{"compound": "Pd5Te2", "space_group": "C2/m", "method": "r²SCAN", "a-axis lattice constant [Å]": 14.04, "unit-cell parameter b [Å]": 5.922, "c-axis lattice parameter [Å]": 6.586, "density [g/cm³]": 10.67, "mean nearest-neighbor separation [Å]": 2.707, "conventional unit cell angle β [°]": 116.5}